formula & symmetry & case & theory & remark & result \\
\hline
tetragonal Cu3SnS4 & #121 & (112) surface & r²SCAN & on the S side of (112), nearest to S & activation barrier Ea for dissociative adsorption of H2O(g) calculated with the r2SCAN functional 0.99 eV; energy barrier for H2O dissociation from the molecularly adsorbed state (r²SCAN) 1.22 eV; ETS for H2O dissociation in r2SCAN 0.99 eV; r2SCAN dissociative adsorption energy of H2O (adjacent fragments) 0.27 eV \\
Zn3In3As4Te2 & P-4m2 & (001) surface & r²SCAN & on (001), O next to Zn, H to Te & activation barrier Ea for dissociative adsorption of H2O(g) calculated with the r2SCAN functional 0.64 eV; energy barrier for H2O dissociation from the molecularly adsorbed state (r²SCAN) 1.32 eV; ETS for H2O dissociation in r2SCAN 0.64 eV; r2SCAN dissociative adsorption energy of H2O (adjacent fragments) 0.63 eV \\
tetragonal Y4Sb3O & #129 & (001) surface & r²SCAN & on the first side of (001), O next to Y, H to Sb and Y & activation barrier Ea for dissociative adsorption of H2O(g) calculated with the r2SCAN functional 0.12 eV; energy barrier for H2O dissociation from the molecularly adsorbed state (r²SCAN) 0.99 eV; ETS for H2O dissociation in r2SCAN 0.12 eV; r2SCAN dissociative adsorption energy of H2O (adjacent fragments) -0.10 eV \\
cubic Li2RhBi & #216 & (110) surface & r²SCAN & on (110), with the saddle 0.08 eV below the gas & activation barrier Ea for dissociative adsorption of H2O(g) calculated with the r2SCAN functional 0.00 eV \\
Hf3GaB3Bi2 & P321 & (0001) surface & r²SCAN & on (0001), O next to Ga, H to Bi & activation barrier Ea for dissociative adsorption of H2O(g) calculated with the r2SCAN functional 1.03 eV; energy barrier for H2O dissociation from the molecularly adsorbed state (r²SCAN) 1.17 eV; ETS for H2O dissociation in r2SCAN 1.03 eV; r2SCAN dissociative adsorption energy of H2O (adjacent fragments) 0.93 eV \\
orthorhombic LiPt8Cu15 & #69 & (113) surface & r²SCAN & on the LiPt4Cu7 side of (113), with the saddle 0.02 eV below the gas & activation barrier Ea for dissociative adsorption of H2O(g) calculated with the r2SCAN functional 0.00 eV \\
tetragonal TaNb2Bi & #129 & (001) surface & r²SCAN & on (001), O next to Bi, H to Nb & activation barrier Ea for dissociative adsorption of H2O(g) calculated with the r2SCAN functional 2.36 eV; energy barrier for H2O dissociation from the molecularly adsorbed state (r²SCAN) 2.47 eV; ETS for H2O dissociation in r2SCAN 2.36 eV; r2SCAN dissociative adsorption energy of H2O (adjacent fragments) 1.75 eV \\
hexagonal MnN & #194 & (10-10) surface & r²SCAN & on (10−10), with the saddle 0.44 eV below the gas & activation barrier Ea for dissociative adsorption of H2O(g) calculated with the r2SCAN functional 0.00 eV \\
monoclinic Ni3PtGe4 & #6 & (011) surface & r²SCAN & on the first side of (011), O next to Ge, H to Pt & activation barrier Ea for dissociative adsorption of H2O(g) calculated with the r2SCAN functional 0.27 eV; energy barrier for H2O dissociation from the molecularly adsorbed state (r²SCAN) 0.53 eV; ETS for H2O dissociation in r2SCAN 0.27 eV; r2SCAN dissociative adsorption energy of H2O (adjacent fragments) -0.44 eV \\
monoclinic Th2As3S & #11 & (001) surface & r²SCAN & on (001), with the saddle 0.09 eV below the gas & activation barrier Ea for dissociative adsorption of H2O(g) calculated with the r2SCAN functional 0.00 eV \\
trigonal NbRh3Pd2 & #164 & (0001) surface & r²SCAN & on (0001), next to Pd & activation barrier Ea for dissociative adsorption of H2O(g) calculated with the r2SCAN functional 0.91 eV; energy barrier for H2O dissociation from the molecularly adsorbed state (r²SCAN) 1.29 eV; ETS for H2O dissociation in r2SCAN 0.91 eV; r2SCAN dissociative adsorption energy of H2O (adjacent fragments) 0.23 eV \\
monoclinic Rh2Ir2Si3As & #14 & (100) surface & r²SCAN & on (100), O next to As, H to Rh & activation barrier Ea for dissociative adsorption of H2O(g) calculated with the r2SCAN functional 1.24 eV; energy barrier for H2O dissociation from the molecularly adsorbed state (r²SCAN) 1.52 eV; ETS for H2O dissociation in r2SCAN 1.24 eV; r2SCAN dissociative adsorption energy of H2O (adjacent fragments) 0.12 eV \\
ZrTi5N4 & C2/m & (100) surface & r²SCAN & on the Ti2N side of (100), with the saddle 0.71 eV below the gas & activation barrier Ea for dissociative adsorption of H2O(g) calculated with the r2SCAN functional 0.00 eV \\
trigonal Zr5N6 & #164 & (0001) surface & r²SCAN & on (0001), with the saddle 0.02 eV below the gas & activation barrier Ea for dissociative adsorption of H2O(g) calculated with the r2SCAN functional 0.00 eV \\
trigonal ScHf2N3 & #164 & (10-12) surface & r²SCAN & on (10−12), with the saddle 0.48 eV below the gas & activation barrier Ea for dissociative adsorption of H2O(g) calculated with the r2SCAN functional 0.00 eV \\
orthorhombic ordered TiGe0.5Si1.5 & #59 & (001) surface & r²SCAN & on the Ti side of (001), with the saddle 0.09 eV below the gas & activation barrier Ea for dissociative adsorption of H2O(g) calculated with the r2SCAN functional 0.00 eV \\
tetragonal HfNbC2 & #129 & (001) surface & r²SCAN & on (001), with the saddle 0.01 eV below the gas & activation barrier Ea for dissociative adsorption of H2O(g) calculated with the r2SCAN functional 0.00 eV \\
rhombohedral Mo3OS3 & #148 & (10-11) surface & r²SCAN & on (10−11), with the saddle 0.20 eV below the gas & activation barrier Ea for dissociative adsorption of H2O(g) calculated with the r2SCAN functional 0.00 eV \\
rhombohedral Ta2WAu2C2 & #160 & (0001) surface & r²SCAN & on the first side of (0001), next to Au & activation barrier Ea for dissociative adsorption of H2O(g) calculated with the r2SCAN functional 1.19 eV; energy barrier for H2O dissociation from the molecularly adsorbed state (r²SCAN) 1.49 eV; ETS for H2O dissociation in r2SCAN 1.19 eV; r2SCAN dissociative adsorption energy of H2O (adjacent fragments) 0.68 eV \\
orthorhombic ScNi2Pt9CuZn3 & #47 & (101) surface & r²SCAN & on the ScNiPt5Zn side of (101), with the saddle 0.62 eV below the gas & activation barrier Ea for dissociative adsorption of H2O(g) calculated with the r2SCAN functional 0.00 eV \\
monoclinic Sn6As4OS & #8 & (001) surface & r²SCAN & on the As side of (001), with the saddle 0.10 eV below the gas & activation barrier Ea for dissociative adsorption of H2O(g) calculated with the r2SCAN functional 0.00 eV \\
orthorhombic Ru3As2P & #62 & (010) surface & r²SCAN & on (010), O next to Ru, H to As & activation barrier Ea for dissociative adsorption of H2O(g) calculated with the r2SCAN functional 0.64 eV; energy barrier for H2O dissociation from the molecularly adsorbed state (r²SCAN) 1.10 eV; ETS for H2O dissociation in r2SCAN 0.64 eV; r2SCAN dissociative adsorption energy of H2O (adjacent fragments) 0.15 eV \\
trigonal Ta6Au5C4 & #164 & (0001) surface & r²SCAN & on (0001), nearest to Au & activation barrier Ea for dissociative adsorption of H2O(g) calculated with the r2SCAN functional 1.31 eV; energy barrier for H2O dissociation from the molecularly adsorbed state (r²SCAN) 1.62 eV; ETS for H2O dissociation in r2SCAN 1.31 eV \\
cubic Sc5Se6S2 & #212 & (100) surface & r²SCAN & on (100), with the saddle 0.45 eV below the gas & activation barrier Ea for dissociative adsorption of H2O(g) calculated with the r2SCAN functional 0.00 eV \\
triclinic Ba3CaSn2RuO10 & #2 & (001) surface & r²SCAN & on (001), with the saddle 1.24 eV below the gas & activation barrier Ea for dissociative adsorption of H2O(g) calculated with the r2SCAN functional 0.00 eV \\
orthorhombic Mg2In12Sn10PTe23 & #44 & (103) surface & r²SCAN & on the MgIn7Sn4PTe11 side of (103), with the saddle 0.37 eV below the gas & activation barrier Ea for dissociative adsorption of H2O(g) calculated with the r2SCAN functional 0.00 eV \\
orthorhombic NiPd4Pt8Al & #38 & (117) surface & r²SCAN & on the second side of (117), with the saddle 0.21 eV below the gas & activation barrier Ea for dissociative adsorption of H2O(g) calculated with the r2SCAN functional 0.00 eV \\
tetragonal CaCoPt4AuSn & #123 & (112) surface & r²SCAN & on (112), with the saddle 0.14 eV below the gas & activation barrier Ea for dissociative adsorption of H2O(g) calculated with the r2SCAN functional 0.00 eV \\
tetragonal Ti2MoAu2 & #139 & (001) surface & r²SCAN & on (001), next to Au & activation barrier Ea for dissociative adsorption of H2O(g) calculated with the r2SCAN functional 0.92 eV; energy barrier for H2O dissociation from the molecularly adsorbed state (r²SCAN) 1.22 eV; ETS for H2O dissociation in r2SCAN 0.92 eV; r2SCAN dissociative adsorption energy of H2O (adjacent fragments) 0.32 eV \\
cubic Ni21B6Sb2 & #225 & (100) surface & r²SCAN & on (100), with the saddle 0.06 eV below the gas & activation barrier Ea for dissociative adsorption of H2O(g) calculated with the r2SCAN functional 0.00 eV \\
orthorhombic LiMgMnIn12Ga2As16 & #42 & (111) surface & r²SCAN & on the MgIn2GaAs4 side of (111), with the saddle 0.06 eV below the gas & activation barrier Ea for dissociative adsorption of H2O(g) calculated with the r2SCAN functional 0.00 eV \\
tetragonal TiW2Au & #131 & (001) surface & r²SCAN & on (001), with the saddle 0.74 eV below the gas & activation barrier Ea for dissociative adsorption of H2O(g) calculated with the r2SCAN functional 0.00 eV \\